{"compound": "gas-phase reaction CFCOH → CFCO + H", "method": "ωB97M(2)//PBE0-D3(BJ)", "ΔH_rxn at 298 K [kJ mol⁻¹]": 276.2}
{"compound": "gas-phase reaction HfCp2Cl2 + H2O → HfCp2Cl(OH) + HCl", "method": "PBE0-D3(BJ)", "remark": "not checked against measurements", "heat of reaction at 298 K (ΔH, negative if exothermic) [kJ mol⁻¹]": 50.9, "reaction entropy at 298 K and 1 bar [J/(mol K)]": 3}
{"compound": "gas-phase reaction SeH(NHtBu) → Se + tBuNH2", "method": "ωB97M-V//PBE0-D3(BJ)", "remark": "not checked against measurements", "heat of reaction at 298 K (ΔH, negative if exothermic) [kJ mol⁻¹]": 111.0, "ΔG_rxn at 298 K and 1 bar [kJ mol⁻¹]": 74, "ΔG_rxn at 500 K and 1 bar [kJ mol⁻¹]": 48, "ΔG_rxn at 700 K and 1 bar [kJ mol⁻¹]": 23}
{"compound": "gas-phase abstraction pathway from TaI5 + SiCl3 to TaI4 + SiCl3I", "method": "CCSD(T)//ωB97X-D3(BJ)", "remark": "the same calculation in ωB97M-V missed its lab check on transition metals' reaction enthalpies; strong spin-orbit coupling is left out", "heat of reaction ΔH at 298 K [kJ mol⁻¹]": -120.5}
{"compound": "gas-phase reaction SiF4 + CH3OH → SiF3OCH3 + HF", "method": "ωB97M-V//ωB97X-D3(BJ)", "heat of reaction ΔH at 298 K [kJ mol⁻¹]": 25.6, "molar Gibbs energy change on reaction at 100 °C and a pressure of 1 bar [kJ mol⁻¹]": 25.1, "molar Gibbs energy change on reaction at 200 °C and a pressure of 1 bar [kJ mol⁻¹]": 25.4, "molar Gibbs energy change on reaction at 300 °C and a pressure of 1 bar [kJ mol⁻¹]": 25.6, "molar Gibbs energy change on reaction at 400 °C and a pressure of 1 bar [kJ mol⁻¹]": 25.8}
{"compound": "the gas-phase reaction WO2Br2 + H2 → WO2HBr + HBr", "method": "PBE0-D3(BJ)", "remark": "not checked against measurements", "heat of reaction at 298 K (ΔH, negative if exothermic) [kJ mol⁻¹]": 121.0, "reaction entropy at 298 K and 1 bar [J/(mol K)]": 36}
{"compound": "gas-phase reaction Al(iBu)Cl2 → AlHCl2 + Me2C=CH2", "method": "PBE0-D3(BJ)", "remark": "not checked against measurements", "heat of reaction at 298 K (ΔH, negative if exothermic) [kJ mol⁻¹]": 123.9, "reaction entropy at 298 K and 1 bar [J/(mol K)]": 155}
{"compound": "the gas-phase reaction Al(CH3)2Cp → Al(cyclo[CCHCHCHCH])(CH3) + CH4", "method": "rev-vdW-DF2//PBE0-D3(BJ)", "remark": "not checked against measurements", "ΔH_rxn at 298 K [kJ mol⁻¹]": 194.9}
{"compound": "gas-phase reaction TeH(NMe2) → Te + HNMe2", "method": "CCSD(T)//PBE0-D3(BJ)", "remark": "not checked against measurements; spin-orbit coupling is treated only roughly", "heat of reaction at 298 K (ΔH, negative if exothermic) [kJ mol⁻¹]": 55.0}
{"compound": "gas-phase reaction MoHCl3(thf)2 → MoCl2(thf)2 + HCl", "system": "thf: tetrahydrofuran", "method": "ωB97M(2)//PBE0-D3(BJ)", "remark": "not checked against measurements", "heat of reaction at 298 K (ΔH, negative if exothermic) [kJ mol⁻¹]": 103.3}
{"compound": "the gas-phase reaction BH2OCH(CH2N(CH3)2)(CH3) → BH2OCHCH2N(CH3)2 + CH3", "method": "r2SCAN-D4//PBE0-D3(BJ)", "remark": "not checked against measurements", "ΔH_rxn at 298 K [kJ mol⁻¹]": 310.9}
{"compound": "gas-phase reaction B(NEt2)3 + H2O → B(NEt2)2(OH) + HNEt2", "method": "CCSD(T)//PBE0-D3(BJ)", "remark": "not checked against measurements", "heat of reaction at 298 K (ΔH, negative if exothermic) [kJ mol⁻¹]": -28.8}
{"compound": "gas-phase reaction In(NEtMe) → InH + MeN=CHMe", "method": "PBE0-D3(BJ)", "remark": "not checked against measurements", "heat of reaction at 298 K (ΔH, negative if exothermic) [kJ mol⁻¹]": 135.9, "reaction entropy at 298 K and 1 bar [J/(mol K)]": 145}
{"compound": "the gas-phase abstraction Al(C2H5)3 + CH3 → Al(C2H4)(C2H5)2 + CH4", "method": "PW6B95-D3(BJ)//ωB97X-D3(BJ)", "heat of reaction ΔH at 298 K [kJ mol⁻¹]": -91.1}
{"compound": "formation of RuO2(OH)2 from RuO4 and H2 via gas-phase addition", "method": "PBE0-D3(BJ)//ωB97X-D3(BJ)", "remark": "not checked against measurements", "heat of reaction ΔH at 298 K [kJ mol⁻¹]": -239.4}
{"compound": "gas-phase reaction Ga(OEt)3 → Ga(OH)(OEt)2 + C2H4", "method": "ωB97M(2)//PBE0-D3(BJ)", "remark": "not checked against measurements", "heat of reaction at 298 K (ΔH, negative if exothermic) [kJ mol⁻¹]": 54.0}
{"compound": "gas-phase reaction Pt(MeCp)(CH3)3 → Pt(MeCp)(CH2)(CH3) + CH4", "method": "ωB97M(2)//PBE0-D3(BJ)", "remark": "not checked against measurements", "ΔH_rxn at 298 K [kJ mol⁻¹]": 82.6}
{"compound": "gas-phase reaction Sc(NMe2)3 + NH3 → Sc(NH2)(NMe2)2 + HNMe2", "method": "PBE0-D3(BJ)", "remark": "not checked against measurements", "heat of reaction at 298 K (ΔH, negative if exothermic) [kJ mol⁻¹]": -0.6, "reaction entropy at 298 K and 1 bar [J/(mol K)]": 30}
{"compound": "gas-phase reaction CH3CH2CH3 → CH3CHCH3 + H", "method": "rev-vdW-DF2//PBE0-D3(BJ)", "remark": "not checked against measurements", "ΔH_rxn at 298 K [kJ mol⁻¹]": 402.4}
{"compound": "gas-phase reaction RuHBr2 → RuBr + HBr", "method": "r2SCAN-D4//PBE0-D3(BJ)", "remark": "not checked against measurements; spin-orbit coupling is treated only roughly", "heat of reaction at 298 K (ΔH, negative if exothermic) [kJ mol⁻¹]": 248.8}
{"compound": "the gas-phase reaction TaCl4(OEt) → TaCl4(OH) + C2H4", "method": "CCSD(T)//PBE0-D3(BJ)", "remark": "not checked against measurements", "heat of reaction at 298 K (ΔH, negative if exothermic) [kJ mol⁻¹]": 82.7}
{"compound": "the gas-phase reaction Rh(EtCp)(CO)2 → Rh(CO)2 + EtCp", "method": "ωB97M(2)//PBE0-D3(BJ)", "remark": "not checked against measurements; far from the other functionals", "ΔH_rxn at 298 K [kJ mol⁻¹]": 410.3}
{"compound": "the gas-phase reaction MoCl4 + H2 → MoHCl3 + HCl", "method": "ωB97M(2)//PBE0-D3(BJ)", "remark": "not checked against measurements", "heat of reaction at 298 K (ΔH, negative if exothermic) [kJ mol⁻¹]": 97.4}
{"compound": "gas-phase reaction CH3CH2CH2N(CH3)CH3 → CH3CH2CH2 + N(CH3)2", "method": "ωB97M(2)//PBE0-D3(BJ)", "remark": "not checked against measurements", "ΔH_rxn at 298 K [kJ mol⁻¹]": 334.4}
{"compound": "gas-phase reaction AlMe2(NEt2) → AlMe2(NHEt) + C2H4", "method": "r2SCAN-D4//PBE0-D3(BJ)", "remark": "not checked against measurements", "heat of reaction at 298 K (ΔH, negative if exothermic) [kJ mol⁻¹]": 74.8}
{"compound": "gas-phase reaction SnMe3(tBu) → SnHMe3 + Me2C=CH2", "method": "ωB97M(2)//PBE0-D3(BJ)", "remark": "not checked against measurements", "heat of reaction at 298 K (ΔH, negative if exothermic) [kJ mol⁻¹]": 88.1}
{"compound": "gas-phase reaction AlMeCl2 + HF → AlMeFCl + HCl", "method": "ωB97M-V//PBE0-D3(BJ) in PySCF", "heat of reaction at 298 K (ΔH, negative if exothermic) [kJ mol⁻¹]": -25.3}
{"compound": "gas-phase oxidative addition Ir(Me-amd)(CO)2 + H2 → IrH2(Me-amd)(CO)2", "system": "Me-amd: N,N'-dimethylacetamidinate", "method": "PBE0-D3(BJ)//ωB97X-D3(BJ)", "remark": "the same calculation in ωB97M-V missed its lab check on transition metals' reaction enthalpies", "heat of reaction ΔH at 298 K [kJ mol⁻¹]": -21.9}
{"compound": "gas-phase reaction CH3Cl → CH3 + Cl", "method": "r2SCAN-D4//PBE0-D3(BJ)", "ΔH_rxn at 298 K [kJ mol⁻¹]": 334.4}
{"compound": "vapor-phase ligand metathesis of NbCl5 with SiH2Cl2 giving NbHCl4 and SiHCl3", "method": "PW6B95-D3(BJ)//ωB97X-D3(BJ)", "remark": "not checked against measurements", "heat of reaction ΔH at 298 K [kJ mol⁻¹]": 11.7}
{"compound": "gas-phase reaction RuO4 + SiCl(OSiH3)3 → RuO3(OSi(OSiH3)3)Cl", "system": "second reactant: a molecular model of a chloride; surface modeled: silica", "method": "r2SCAN-D4//ωB97X-D3(BJ)", "remark": "not checked against measurements; a species has a lower, rearranged form", "heat of reaction ΔH at 298 K [kJ mol⁻¹]": 75.5}
{"compound": "gas-phase abstraction Ni(tmeda)Cl2 + H → Ni(CH3N(CH2)CH2CH2N(CH3)CH3)Cl2 + H2", "system": "tmeda: tetramethylethylenediamine", "method": "PBE0-D3(BJ)//ωB97X-D3(BJ)", "remark": "the same calculation in ωB97M-V missed its lab check on transition metals' reaction enthalpies; spin-contaminated", "heat of reaction ΔH at 298 K [kJ mol⁻¹]": -83.8}